Simulation summary

formula; case; functional; remark; oxygen-17 quadrupolar coupling C_Q [MHz]; EFG asymmetry parameter η
am-Ga2O3; "O atom (of a hydroxyl; neighbours Ga at 1.91 Å (which has 5 O), Ga at 1.98 Å (6 O); H at 0.968 Å; 0.97 Å from the defect) at interstitial H (charge -1; as a hydroxyl; nearest metals Ga at 2.4 Å, Ga at 2.6 Å, Ga at 2.8 Å, Ga at 2.8 Å and Ga at 2.9 Å)"; HSE06 on r2SCAN geometries; "such values missed their lab check; a learned potential made the glass; metals trap two of the electrons"; -7.13; 0.57